Calculated properties

KLaRu2O6 [C2/m]; r²SCAN; mean distance from the Ru site to its 5 nearest neighbours: 1.972 Å